* reaction Ru(cymene)(chd)* + O* → Ru(chd)* + cyclo[C(CH(CH3)2)CHCHC(CH3)(O)CHCH]* on Ru(10-11), chd: 1,3-cyclohexadiene, cymene: p-cymene: optB88-vdW//rev-vdW-DF2 (remark: the same calculation in rev-vdW-DF2 missed its lab check; the path may rise further; only an estimate, as no saddle converged) barrier height from the separately adsorbed reactants 1.56 eV
* step HI* + Cl* → HCl* + I* on Rh(111) with a preadsorbed Cl coverage of 6.0 nm⁻², periodic surface cell of 1.01 square nanometres: r2SCAN+rVV10//rev-vdW-DF2 (remark: the same calculation in rev-vdW-DF2 missed its lab check on clean surfaces' barriers; the barrier may be too low, as DFT didn't follow the whole path; DFT didn't follow the whole path; the slab's lower magnetic state isn't used) barrier height from the separately adsorbed reactants 0.68 eV, transition-state energy relative to the separately adsorbed products 1.32 eV
* the reaction SiH4* + I* → SiH3* + HI* on Si-terminated tetragonal MoSi2(112) precovered with 5.6 I per nm², 1.24 nm² cell: rev-vdW-DF2 (remark: this method missed its lab check on clean surfaces' barriers; the surface itself rearranges; the layer rearranges into a higher form than its reference, and a lower one may exist; the search may have missed a lower arrangement of the layer) barrier height from the separately adsorbed reactants 1.40 eV
* the reaction (Cp)* + O* → cyclo[CCHCHCHCH]* + OH* on Ir(100): r2SCAN+rVV10//rev-vdW-DF2 (remark: the same calculation in rev-vdW-DF2 missed its lab check) barrier height from the separately adsorbed reactants 1.09 eV